Calculated properties

compound & symmetry & system & theory & remark & work function [eV] \\
\hline
yttrium platinum phosphide Y$_{2}$Pt$_{6}$P & R$\bar{3}$m, #166 & (10$\bar{1}$1)-oriented surface, thickness t = 14.0 Å & r²SCAN+SOC & - & 4.16 \\
SiBiTe$_{3}$ & - & neutral tellurium on the bismuth site (Te$_\text{Bi}$) in a sheet, 30-atom supercell & r²SCAN+D4 & - & 4.18 \\
Sr-Ca-Ir compound Sr$_{2}$CaIr & Pnma, #62 & (0 1 0)-oriented surface, thickness t = 4.8 Å & r2SCAN meta-GGA & doubtful & 2.60 \\
AgCu3 & P4/mmm & (110) surface, 11.4 Å film & GGA-PBEsol & - & 4.49 \\
tantalum tungsten carbide Ta$_{2}$WC$_{3}$ & I4/mmm, #139 & (0 0 1)-oriented surface, thickness t = 6.6 Å & TM & - & 3.63 \\
V-Cr compound V$_{3}$Cr$_{4}$ & R3m, #160 & (11$\bar{2}$0)-oriented surface, thickness t = 10.1 Å & GGA-PBEsol & - & 4.83 \\
Mg-Nb-Co compound MgNbCo$_{2}$ & Fm$\bar{3}$m, #225 & (1 1 0)-oriented surface, thickness t = 10.6 Å & r²SCAN+rVV10 & - & 4.38 \\
Mg-Ga-Al compound Mg$_{2}$Ga$_{2}$Al$_{3}$ & C2/m, #12 & (0 1 0)-oriented surface, thickness t = 10.1 Å & r2SCAN meta-GGA & - & 4.32 \\
Rh-Pt compound RhPt$_{2}$ & I4$_{1}$/amd, #141 & (0 0 1)-oriented surface, thickness t = 17.4 Å & GGA-PBEsol & - & 5.52 \\
titanium carbide Ti$_{6}$C$_{5}$ & - & thin (110)-oriented layer, thickness ≈ 9 Å, Zr substituted for the outermost Ti & GGA-PBEsol & - & 2.39 \\
zirconium gold arsenide Zr$_{4}$AuAs & P4/mcc, #124 & (1 0 1)-oriented surface, thickness t = 4.2 Å & r2SCAN meta-GGA & - & 3.66 \\
UAsS & P4/nmm, #129 & (0 0 1)-oriented surface, thickness t = 7.9 Å & r2SCAN meta-GGA & - & 4.28 \\
Pd-In compound PdIn$_{4}$ & P4/nbm, #125 & (0 0 1)-oriented surface, thickness t = 17.4 Å & EV93 & - & 3.18 \\
Fe-Ni-Al compound FeNi$_{4}$Al & C2/m, #12 & (1 0 0)-oriented surface, thickness t = 11.4 Å & HSE06 hybrid DFT & doubtful & 3.90 \\
La-Pd-Ni-Sn compound La$_{3}$Pd$_{2}$NiSn$_{3}$ & P$\bar{6}$2m, #189 & (10$\bar{1}$0)-oriented surface, thickness t = 13.1 Å & r²SCAN+rVV10 & - & 2.76 \\
ScAuCuGa & F-43m & (110) surface, 8.9 Å film & r²SCAN+SOC & - & 4.06 \\
magnesium yttrium nitride MgY$_{3}$N & - & thin (10$\bar{1}$0)-oriented layer, ~8 Å slab cut parallel to the {211} planes of the cubic parent structure & r2SCAN meta-GGA & - & 2.88 \\
Rh-Pt compound RhPt$_{3}$ & I4/mmm, #139 & (1 0 0)-oriented surface, thickness t = 3.9 Å & WC & - & 5.66 \\
CaPtAs & P-6m2 & (11-20) surface, 6.3 Å film & MVS & - & 4.09 \\
ZrVS4 & Pc & (010) surface, 12.0 Å film & r2SCAN meta-GGA & - & 5.47 \\
α′-Ag3In & Pm-3m & (111) surface, 9.6 Å film & optB86b-vdW & - & 4.59 \\
TaWS$_{3}$Se & Cm, #8 & free-standing 2D crystal, 3-layer slab & HSE06+D3(BJ) & doubtful & 6.09 \\
ordered Ba$_{0.5}$Ca$_{0.5}$Ni$_{2}$Ge & P$\bar{6}$m2, #187 & (11$\bar{2}$0)-oriented surface, thickness t = 10.2 Å & GGA-PBEsol & - & 3.41 \\
Mo-Ru compound MoRu$_{2}$ & P6$_{3}$/mmc, #194 & (0001)-oriented surface, thickness t = 19.6 Å & WC & - & 4.85 \\